HSE06@PBE gives the neutral Cl vacancy in a sheet of AlCl₃ (32-atom cell) an ionization potential (IP) of 5.41 eV.

PBEsol+D3(BJ) gives a (11-20)-oriented film of ordered GaAs₀.₅Sb₀.₅ (about 8 Å thick ({110} on the underlying cubic axes), with N for the outermost As) an ionization potential (IP) of 4.57 eV.

LDA predicts that wurtzite HgSe(11-20) (6.5 Å film) has an ionization potential (IP) of 5.63 eV. As measured, HgSe (F-43m) has an ionisation energy of 5.8 eV (photoelectric threshold).

r2SCAN+D3(BJ) predicts that a freestanding sheet of As₂Te₃ (space group C2/m) (2 layers) has an ionization potential (IP) of 4.87 eV.

PBEsol predicts that As substituting for Ge (site 3 of 3) in a sheet of GeP (1 in 18) has an ionization potential (IP) of 4.32 eV.

LAK predicts that the (100) surface of InAlN2 (space group Pna21) (14.4 Å film) has an ionization potential (IP) of 5.44 eV.

LDA gives ordered In₀.₅Al₀.₅Bi(11-20) (space group R-3m) (4.3 Å film) an ionization potential (IP) of 4.66 eV.

PBEsol+D3(BJ) predicts that the (110) surface of alpha-Sn (space group Fd-3m) (11.7 Å film, hydrogen-capped) has an ionization potential (IP) of 4.37 eV.